GGA-PBEsol gives ScIn2Ga4AlAs8 (space group Pm) a volume of 24.7 Å³/atom.

r²SCAN gives MgScRhZn (space group F-43m, cubic) a volume of 16.5 Å³/atom.